Calculated properties

The (121) surface plane of Sr$_3$Cd$_4$Sn$_4$ (Immm) was studied in r²SCAN (remark: on (121), N next to Sr, H to Sn and Sr), where its barrier to splitting adsorbed NH3 in r2SCAN equals 1.31 eV, its barrier to splitting gaseous NH3 in r2SCAN equals 0.46 eV, its energy of NH3's fragments side by side in r2SCAN equals -0.40 eV and its transition-state energy for splitting NH3 in r2SCAN equals 0.461 eV.
Within r²SCAN, the (010) surface plane of Ca$_7$Sn$_3$O$_2$ (Cmmm) (remark: on (010), N next to Ca, H to Ca and Sn) is found to have a barrier to splitting adsorbed NH3 in r2SCAN of 1.38 eV, a barrier to splitting gaseous NH3 in r2SCAN of 0.56 eV and a transition-state energy for splitting NH3 in r2SCAN of 0.564 eV.
Within r²SCAN, the (10-1) surface plane of Zr$_4$Co$_2$In$_5$ (P2/m) (remark: on (10−1), next to Zr) is found to have a barrier to splitting adsorbed NH3 in r2SCAN of 1.21 eV, a barrier to splitting gaseous NH3 in r2SCAN of 0.45 eV and a transition-state energy for splitting NH3 in r2SCAN of 0.452 eV.
The (112) surface of ThPb (I41/amd) was studied in r²SCAN (remark: on (112), next to Th), where its barrier to splitting adsorbed NH3 in r2SCAN equals 0.98 eV, its transition-state energy for splitting NH3 in r2SCAN equals -0.005 eV and its energy of NH3's fragments side by side in r2SCAN equals -2.14 eV.
Within r²SCAN, the (0001) surface plane of Ba$_2$CuZn (P6$_3$/mmc) (remark: on (0001), next to Ba) is found to have a barrier to splitting adsorbed NH3 in r2SCAN of 1.02 eV, a barrier to splitting gaseous NH3 in r2SCAN of 0.53 eV and a transition-state energy for splitting NH3 in r2SCAN of 0.529 eV.
Within r²SCAN, the (10-10) surface plane of Sc$_6$CoBi$_2$ (P-62m) (remark: on (10−10), next to Sc) is found to have a barrier to splitting adsorbed NH3 in r2SCAN of 0.58 eV, an energy of NH3's fragments side by side in r2SCAN of -2.97 eV and a transition-state energy for splitting NH3 in r2SCAN of -0.401 eV.
Within r²SCAN, the (110) surface plane of HfTi$_2$P (P4$_2$/n) (remark: on (110), N next to Hf and Ti, H to Ti) is found to have a barrier to splitting adsorbed NH3 in r2SCAN of 0.48 eV and a transition-state energy for splitting NH3 in r2SCAN of -0.609 eV.
Within r²SCAN, the (001) surface plane of Ta$_3$Al (Cmcm) (remark: on (001), next to Ta) is found to have a barrier to splitting adsorbed NH3 in r2SCAN of 0.68 eV and a transition-state energy for splitting NH3 in r2SCAN of -0.37 eV.
Within r²SCAN, the (010) surface plane of KBa$_2$O (Cmme) (remark: on the Ba side of (010), next to Ba) is found to have a barrier to splitting adsorbed NH3 in r2SCAN of 1.00 eV, a barrier to splitting gaseous NH3 in r2SCAN of 0.48 eV, an energy of NH3's fragments side by side in r2SCAN of -1.57 eV and a transition-state energy for splitting NH3 in r2SCAN of 0.483 eV.
Within r²SCAN, the (010) surface plane of Th$_2$Co$_2$Tl (Cmmm) (remark: on the Th side of (010), N next to Th, H to Co and Th) is found to have a barrier to splitting adsorbed NH3 in r2SCAN of 0.60 eV, an energy of NH3's fragments side by side in r2SCAN of -1.65 eV and a transition-state energy for splitting NH3 in r2SCAN of -0.043 eV.
Within r²SCAN, the (010) surface plane of Hf$_3$CN$_2$ (Immm) (remark: on (010), N next to Hf, H to C and Hf) is found to have a barrier to splitting adsorbed NH3 in r2SCAN of 0.81 eV and a transition-state energy for splitting NH3 in r2SCAN of -0.046 eV.
Within r²SCAN, the (001) surface of Ti6CN2 (C2/m) (remark: on (001), next to Ti) is found to have a barrier to splitting adsorbed NH3 in r2SCAN of 0.31 eV, a transition-state energy for splitting NH3 in r2SCAN of -0.878 eV and an energy of NH3's fragments side by side in r2SCAN of -3.55 eV.
Within r²SCAN, the (131) surface plane of HoNiSi$_2$ (Cmcm) (remark: on (131), N next to Ho and Ni, H to Ni) is found to have a barrier to splitting adsorbed NH3 in r2SCAN of 1.13 eV, a barrier to splitting gaseous NH3 in r2SCAN of 0.05 eV and a transition-state energy for splitting NH3 in r2SCAN of 0.046 eV.
The (010) surface plane of Ca$_2$LaAg$_3$ (Cmmm) was studied in r²SCAN (remark: on (010), N next to Ca, H to Ag and Ca), where its barrier to splitting adsorbed NH3 in r2SCAN equals 0.99 eV, its barrier to splitting gaseous NH3 in r2SCAN equals 0.22 eV and its transition-state energy for splitting NH3 in r2SCAN equals 0.221 eV.
Within r²SCAN, the (001) surface plane of La$_4$Bi$_2$O (I4/mmm) (remark: on (001), next to La) is found to have a barrier to splitting adsorbed NH3 in r2SCAN of 1.50 eV, a barrier to splitting gaseous NH3 in r2SCAN of 0.65 eV and a transition-state energy for splitting NH3 in r2SCAN of 0.651 eV.
The (001) surface plane of Ba$_4$AlSi$_3$ (Pmm2) was studied in r²SCAN (remark: on the second side of (001), N next to Ba, H to Ba and Si), where its barrier to splitting adsorbed NH3 in r2SCAN equals 0.71 eV, its barrier to splitting gaseous NH3 in r2SCAN equals 0.20 eV, its energy of NH3's fragments side by side in r2SCAN equals -0.82 eV and its transition-state energy for splitting NH3 in r2SCAN equals 0.199 eV.
The (001) surface plane of Zr$_{23}$S$_{32}$ (P1) was studied in r²SCAN (remark: on the first side of (001), N next to Zr, H to S), where its barrier to splitting adsorbed NH3 in r2SCAN equals 1.32 eV, its barrier to splitting gaseous NH3 in r2SCAN equals 0.24 eV, its energy of NH3's fragments side by side in r2SCAN equals 0.11 eV and its transition-state energy for splitting NH3 in r2SCAN equals 0.238 eV.
The (001) surface plane of Sc$_3$Ge$_2$ (P4/mbm) was studied in r²SCAN (remark: on the Sc side of (001), next to Sc), where its barrier to splitting adsorbed NH3 in r2SCAN equals 0.53 eV, its transition-state energy for splitting NH3 in r2SCAN equals -0.489 eV and its energy of NH3's fragments side by side in r2SCAN equals -2.98 eV.
Within r²SCAN, the (110) surface plane of Th6Mn23-type Hf$_6$Co$_{23}$ (remark: on the Hf2Co11 side of (110), N next to Co and Hf, H to Co) is found to have a barrier to splitting adsorbed NH3 in r2SCAN of 0.74 eV, an energy of NH3's fragments side by side in r2SCAN of -2.21 eV and a transition-state energy for splitting NH3 in r2SCAN of -0.674 eV.
The (0001) surface of In6Al7 (R-3m) was studied in r²SCAN (remark: on the first side of (0001), nearest to Al), where its barrier to splitting adsorbed NH3 in r2SCAN equals 1.46 eV, its barrier to splitting gaseous NH3 in r2SCAN equals 1.06 eV and its transition-state energy for splitting NH3 in r2SCAN equals 1.061 eV.
The (100) surface of Hf3ZrO (Cm) was studied in r²SCAN (remark: on the Hf3Zr side of (100), N next to Hf, H to Hf and Zr), where its barrier to splitting adsorbed NH3 in r2SCAN equals 0.39 eV, its transition-state energy for splitting NH3 in r2SCAN equals -0.724 eV and its energy of NH3's fragments side by side in r2SCAN equals -3.11 eV.
The (101) surface plane of PrTiN$_2$ (Pmmn) was studied in r²SCAN (remark: on (101), N next to Pr, H to N and Pr), where its barrier to splitting adsorbed NH3 in r2SCAN equals 0.33 eV and its transition-state energy for splitting NH3 in r2SCAN equals -0.601 eV.
Within r²SCAN, the (100) surface plane of antiperovskite Co$_3$ZnC (remark: on the CoZn side of (100), next to Co) is found to have a barrier to splitting adsorbed NH3 in r2SCAN of 1.36 eV, a barrier to splitting gaseous NH3 in r2SCAN of 0.29 eV and a transition-state energy for splitting NH3 in r2SCAN of 0.293 eV.
Within r²SCAN, the (130) surface plane of Ta$_3$SiC (Cmcm) (remark: on (130), next to Ta) is found to have a barrier to splitting adsorbed NH3 in r2SCAN of 1.05 eV, an energy of NH3's fragments side by side in r2SCAN of -1.31 eV and a transition-state energy for splitting NH3 in r2SCAN of -0.102 eV.
The (11-20) surface plane of Sc$_4$Ni$_3$Ga (R-3m) was studied in r²SCAN (remark: on (11−20), N next to Sc, H to Ni and Sc), where its barrier to splitting adsorbed NH3 in r2SCAN equals 0.60 eV, its energy of NH3's fragments side by side in r2SCAN equals -2.52 eV and its transition-state energy for splitting NH3 in r2SCAN equals -0.429 eV.
The (150) surface of Ti2ZnN (Cmcm) was studied in r²SCAN (remark: on (150), next to Ti), where its barrier to splitting adsorbed NH3 in r2SCAN equals 0.96 eV, its transition-state energy for splitting NH3 in r2SCAN equals -0.212 eV and its energy of NH3's fragments side by side in r2SCAN equals -1.51 eV.
The (10-10) surface plane of Y$_2$InSe (P6$_3$/mmc) was studied in r²SCAN (remark: on (10−10), N next to Y, H to In and Y), where its barrier to splitting adsorbed NH3 in r2SCAN equals 0.86 eV and its transition-state energy for splitting NH3 in r2SCAN equals -0.163 eV.
Within r²SCAN, the (20-1) surface plane of Sr$_2$AgGe$_2$ (C2/m) (remark: on (20−1), N next to Sr, H to Ge and Sr) is found to have a barrier to splitting adsorbed NH3 in r2SCAN of 0.90 eV, a barrier to splitting gaseous NH3 in r2SCAN of 0.15 eV, an energy of NH3's fragments side by side in r2SCAN of -0.71 eV and a transition-state energy for splitting NH3 in r2SCAN of 0.147 eV.
Within r²SCAN, the (001) surface plane of Sr$_4$Ga$_3$Ge (Pmm2) (remark: on the second side of (001), N next to Sr, H to Ga and Sr) is found to have a barrier to splitting adsorbed NH3 in r2SCAN of 0.79 eV, a barrier to splitting gaseous NH3 in r2SCAN of 0.13 eV, an energy of NH3's fragments side by side in r2SCAN of -1.11 eV and a transition-state energy for splitting NH3 in r2SCAN of 0.129 eV.
The (100) surface plane of manganese gallium nitride (Pm-3m) was studied in r²SCAN (remark: on the MnGa side of (100), N next to Mn, H to Ga and Mn), where its barrier to splitting adsorbed NH3 in r2SCAN equals 1.55 eV, its barrier to splitting gaseous NH3 in r2SCAN equals 0.58 eV and its transition-state energy for splitting NH3 in r2SCAN equals 0.582 eV.
Within r²SCAN, the (001) surface of MgTiNi (P4/nmm) (remark: on (001), N next to Mg, H to Mg and Ni) is found to have a barrier to splitting adsorbed NH3 in r2SCAN of 1.31 eV, a barrier to splitting gaseous NH3 in r2SCAN of 0.60 eV and a transition-state energy for splitting NH3 in r2SCAN of 0.6 eV.
The (102) surface plane of ScSnO (P4/nmm) was studied in r²SCAN (remark: on (102), N next to Sc, H to Sn), where its barrier to splitting adsorbed NH3 in r2SCAN equals 1.23 eV and its transition-state energy for splitting NH3 in r2SCAN equals -0.03 eV.